First-principles data

| crystal | case | method | remark | reaction energy for separately adsorbed reactants and products [eV] |
|---|---|---|---|---|
| elementary step CH₃CH₂I* → C₂H₅* + I* on PF₃-covered Rh(111) with 3.0 preadsorbed PF₃ per nm² | 1.01 nm² cell | rev-vdW-DF2 | not checked against measurements | -1.18 |